At the LAK on r2SCAN geometries level, a Zn atom (bonded to 3 O; to 4 O without the defect; 3.97 Å from the defect) at interstitial H (charge -1; as a hydroxyl; nearest metals Zn at 2.5 Å, Ga at 2.8 Å, In at 2.9 Å, Zn at 3.0 Å and Ga at 3.1 Å) in melt-quenched amorphous InGaZnO₄ (quench rate 270 K/ps) (remark: such values missed their lab check; a learned potential made the glass; metals trap two of the electrons, and in HSE06 such forms are almost never as stable as charge +1; includes a lasting rearrangement of the glass) shows a ⁶⁷Zn quadrupole coupling constant (C_Q) of 42.2 MHz.